| formula | symmetry | system | functional | out-of-plane strain normal to (0001) [%] |
|---|---|---|---|---|
| In3GaSe3S | P3m1 | -1% biaxial strain in the (0001) plane | PBE+D3(BJ) | 0.538 |